Task: estimate the r2SCANh result for ordered Mg$_{0.25}$Zn$_{0.75}$O (Cm).
Answer: magnetic moment 0.0 Bohr magnetons per atom

Q: What does HSE06+D3 give for R-12 (Fdd2)?
A: The magnetic moment is 0.0 Bohr magnetons per atom.

Q: What does r2SCAN+rVV10 give for CuBe$_2$GaTe$_4$ (I-42m)?
A: The magnetic moment is 0.0 Bohr magnetons per atom.

Task: estimate the r²SCAN result for Ag$_2$CdZn$_3$In$_2$S$_8$ (P1).
Answer: magnetic moment 0.0 Bohr magnetons per atom

Task: estimate the r²SCAN result for chalcopyrite BeSnAs$_2$ (I-42d).
Answer: magnetic moment 0.0 Bohr magnetons per atom

Task: estimate the r²SCAN result for Ti$_3$TaC$_4$ (Cmmm).
Answer: magnetic moment 0.0 Bohr magnetons per atom

Task: estimate the r2SCAN+U result for MnTiO4 (P21/c).
Answer: magnetic moment 0.0 Bohr magnetons per atom

Task: estimate the r²SCAN result for B2CS (I-42d).
Answer: magnetic moment 0.0 Bohr magnetons per atom

Task: estimate the r²SCAN result for AuZnGa (F-43m).
Answer: magnetic moment 0.0 Bohr magnetons per atom

Task: estimate the r2SCANh result for X2-scandium oxyorthosilicate.
Answer: magnetic moment 0.0 Bohr magnetons per atom

Q: What does optB86b-vdW give for SbTe$_2$ (P-3m1)?
A: The magnetic moment is 0.0 Bohr magnetons per atom.

Task: estimate the r2SCAN+rVV10 result for Pb2GeTeSe2 (P3m1).
Answer: magnetic moment 0.0 Bohr magnetons per atom